{"formula": "WIr2Al", "sg": "P4/mmm", "xc": "DFT (r2SCAN)", "remark": "without LO-TO splitting", "highest zone-center phonon [cm-1]": 372}
{"formula": "In2NP", "sg": "P3m1, No. 156", "xc": "DFT (LDA)", "density of states within about 0.2 eV of the Fermi level [states/eV per atom]": 0.129}
{"formula": "Sc2PC2", "sg": "I4/mmm, No. 139", "case": "cell parameters taken from Sc2BC2", "xc": "DFT (r2SCAN)", "mean distance to the nearest neighbour [Å]": 1.836, "mean distance from the P site to its 2 nearest neighbours [Å]": 1.682}
{"formula": "VAl3", "sg": "I4/mmm, No. 139", "case": "cell parameters taken from TaAl3", "xc": "DFT (r2SCAN)", "density of states within about 0.2 eV of the Fermi level [states/eV per atom]": 0.175, "mean Fermi velocity [10⁵ m/s]": 2.188}
{"formula": "AgAl", "sg": "P6_3/mmc, No. 194", "xc": "DFT-PBEsol", "lattice constant a [Å]": 2.917, "lattice constant c [Å]": 8.807, "density [g/cm³]": 6.901, "mean distance to the nearest neighbour [Å]": 2.772}
{"formula": "ScGaAl2N4", "sg": "P-42m, No. 111", "case": "+3.6% equibiaxial strain in (001), other strain components zero", "xc": "PW91", "calculated smallest direct gap [eV]": 2.704}
{"formula": "cubic BaF2", "sg": "Fm-3m", "case": "-2.4% uniaxial strain along [001]", "xc": "vdW-DF", "energy relative to the unstrained cell [meV/atom]": 2.851, "uniaxial stress, positive in tension [GPa]": -1.826}
{"formula": "BaCd2Sb2", "sg": "P-3m1, No. 164", "case": "cell parameters taken from SrCd2Sb2", "xc": "DFT-PBEsol", "mean distance to the nearest neighbour [Å]": 2.949, "mean distance from the Ba site to its 6 nearest neighbours [Å]": 3.372}